Calculated properties

formula & system & theory & remark & binding energy (positive if bound) relative to 2 separate atoms of interstitial F 5.4 Å into the amorphous SiO$_2$, Fermi level at the VBM of amorphous InGaZnO$_4$ [eV] & interstitial-F binding energy (positive if bound) relative to 2 separate F_i 5.4 Å into amorphous SiO$_2$, Fermi energy at the a-InGaZnO$_4$ gap center [eV] & binding energy (positive if bound) relative to 2 separate atoms of interstitial F 5.4 Å into the amorphous SiO$_2$, Fermi level at the CBM of amorphous InGaZnO$_4$ [eV] \\
\hline
vacant O site with 2 additional F near the a-SiO$_2$/a-InGaZnO$_4$ interface (model #2) & 0.5 Å from interface 2 on the amorphous InGaZnO$_4$ side & r²SCAN & one site in one model; the defect moves or rebonds away from this site; a lower structure may be missing; not checked against measurements & 2.80 & 4.31 & 5.19 \\